{"compound": "second transition state in the aqueous oxidation of the Si-Si bond of SiH(OH)2-SiH3 (a cluster model of silicon) by peracetic acid with HF", "system": "3 further explicit waters, etchant at 1 mol/L, its parts already together, multistep oxidation; at this point: H transfer", "method": "ωB97M-V/SMD//B3LYP-D4", "Wiberg index of the scissile Si–Si bond to the leaving group": 0.91, "IAO net charge q(Si) of the central atom [e]": 1.20, "intrinsic atomic orbital (IAO) charge of the departing silicon [e]": 0.29}
{"compound": "Sn_Ga with added H near the a-Al2O3/a-InGaZnO4 interface", "system": "2.5 Å from interface 2 on the amorphous InGaZnO4 side", "method": "DFT-HSE06", "remark": "one site in one model; not checked against measurements", "DFT reaction energy of passivation against H2 molecules, EF at mid-gap in amorphous InGaZnO4 (negative values exothermic) [eV]": -1.60}
{"compound": "amorphous multicomponent oxide with In, Ga and Zn cations in a mole ratio of 5:1:3", "system": "O atom (bonded to 2 In and 2 Zn; 2.84 Å from the defect) at an O vacancy holding two H (charge +2; as one H on metal and a hydroxyl; the missing O was bonded to 2 In, 1 Ga and 1 Zn; nearest metals In at 2.2 Å, Zn at 2.2 Å, In at 2.3 Å, Ga at 2.3 Å and In at 3.4 Å)", "method": "DFT-r2SCAN", "remark": "such values missed their lab check; a learned potential made the glass; the sign means little, as η is near 1", "¹⁷O quadrupolar coupling constant C_Q [MHz]": -2.36, "EFG asymmetry parameter η": 0.98}
{"compound": "amorphous Ta2O5 with 4.7 OH per nm²", "system": "reaction O-Hf(NMe2)3* + H2O → O-Hf(NMe2)2(OH)* + HNMe2 (co-reactant's ligand exchange; following O-H* + Hf(NMe2)4 → O-Hf(NMe2)3* + HNMe2; the grafted Hf is bonded to one O and one OH of the surface), 1.27 nm² cell", "method": "r²SCAN+rVV10", "remark": "not checked against measurements; one patch of a glass that a learned potential made; the starting surface has a lower form", "binding energy before reaction (negative if bound) [eV]": -0.79}